DFT results

intermetallic Cs2RbAg3Bi2 in No. 166 by r2SCAN+rVV10 -> splitting of the top two valence bands 0.10 eV
intermetallic Pd4Zn2InSn in No. 123 by r2SCAN -> shear modulus of elasticity 28.8 GPa, elastic modulus 81.0 GPa, Poisson's ratio σ 0.41, mass per unit volume 10.4 g/cm3, bulk modulus 146 GPa, Ranganathan–Ostoja-Starzewski anisotropy index 4.3
nickel protactinium oxide NiPa2O6 in No. 58 by HSE06 -> calculated band gap Eg 4.54 eV
Zr3Zn2 in C2/m by r2SCAN -> imaginary dielectric function ε2 (interband only) at 3 eV 17, imaginary dielectric function ε2 (interband only) at 5 eV 7.0
intermetallic SrMg3Pd2 in No. 191 by r2SCAN -> second-order elastic constant C11 83.1 GPa, second-order elastic constant C12 39.9 GPa, second-order elastic constant C13 45.2 GPa, second-order elastic constant C33 94.2 GPa, second-order elastic constant C44 28.6 GPa
YScN2 in P4/mmm by r2SCAN -> hole eff. mass (ab plane) 0.51 mₑ, c-axis hole effective mass 0.42 mₑ
LiOH·H2O in No. 12 by r2SCAN+rVV10 -> shear modulus of elasticity 17.4 GPa, elastic modulus 45.3 GPa, Poisson's ratio σ 0.31, mass per unit volume 1.59 g/cm3, bulk modulus 36.3 GPa, Ranganathan–Ostoja-Starzewski anisotropy index 0.99 [measured: density 1.5 g/cm³]
C4H14CoN2O6P2 in C2/c by r2SCAN+rVV10 -> electron DOS mass mde 29 mₑ, effective density of states in the conduction band at 300 K 3.9e+21 cm⁻³, E(next same-spin CB) − E(lowest CB) 0.01 eV, hole density-of-states effective mass 20 mₑ, Nv at 300 K 2.3e+21 cm⁻³, splitting between the top valence band and the next same-spin band 0.05 eV
potassium iridium oxide K3IrO4 in No. 139 by r2SCAN -> θCW 0.038 K
NaFe(SO4)2 in C2/m by HSE06 -> max. abs. magnetic moment per Fe atom (within atomic spheres) 4.08 μ_B
calcium scandium molybdenum oxide CaScMo2O8 in No. 82 by r2SCAN+U -> second-order elastic constant C16 19.6 GPa
strontium platinum silicide SrPt4Si12 in No. 204 by r2SCAN -> L* 72, a* value 2, colour coordinate b* -1, colour coordinate C* (CIELAB) 3
intermetallic CaPtSn in No. 62 by r2SCAN -> main component Vzz of the EFG tensor at Ca 1.15 ×10²¹ V/m², electric field gradient asymmetry η at the calcium nucleus 0.28, unsigned quadrupole coupling constant (QCC) of Ca 1.14 MHz, highest ν_NQR(Ca) 0.242 MHz, main component Vzz of the EFG tensor at Sn 11.4 ×10²¹ V/m², electric field gradient asymmetry η at the tin nucleus 0.36
intermetallic Lu2Ni2In in No. 65 by r2SCAN -> average QTAIM charge of Lu 1.51 e, average QTAIM charge of Ni -1.09 e, average QTAIM charge of In -0.84 e
calcium palladium indium antimonide Ca2Pd4InSb3 in No. 115 by r2SCAN -> V/N 22.2 A^3/atom
ordered Hg0.5Cd0.5S in No. 122 by r2SCAN+rVV10 -> hole eff. mass (ab plane) 0.79 mₑ, c-axis hole effective mass 0.78 mₑ
Li8Sb2S in Immm by r2SCAN shifted to the HSE06 gap -> calculated absorption threshold measured from the band-gap energy 0.77 eV, energy at which direct absorption first reaches 10 per micrometre 3.07 eV, direct absorption coefficient at 589 nm 2.5 per μm, η_max of an ideal 0.5 μm thick solar cell (direct transitions only) 15.3 %
intermetallic Mg5Bi2 in No. 15 by r2SCAN+rVV10 -> spectral extent of optical hyperbolicity 0.00 eV, average imaginary part of the interband relative permittivity (800–2500 nm) 48
intermetallic VNi6Zn3 in No. 11 by r2SCAN -> calculated band gap Eg 0.00 eV
K2SnO2 in P212121 by r2SCAN -> average QTAIM charge of K 0.81 e, average QTAIM charge of Sn 1.14 e, average QTAIM charge of O -1.38 e
Y6As3TeS2 in No. 12 by r2SCAN -> mean Y Bader volume 15.9 Å3, mean As Bader volume 33.1 Å3, mean Te Bader volume 37.6 Å3, mean S Bader volume 29.9 Å3
Ta3Mn2 in P4/mmm by r2SCAN (remark: metallic, and in good metals electrons carry most of the heat) -> bulk/shear modulus ratio 2.15, longitudinal sound velocity 5.19 km/s, speed of sound (transverse waves) 2.78 km/s, average speed of sound 3.10 km/s, Debye temperature 375 K, κph,min 0.99 W/(m K)
C3H5N7O7 in No. 7 by r2SCAN+rVV10 -> mean C Bader volume 8.0 Å3, mean H Bader volume 2.7 Å3, mean O Bader volume 15.0 Å3, mean N Bader volume 9.4 Å3
palladium copper germanide Pd4Cu5Ge in No. 2 by r2SCAN -> imaginary dielectric function ε2 (interband only) at 3 eV 9.8, imaginary dielectric function ε2 (interband only) at 5 eV 5.6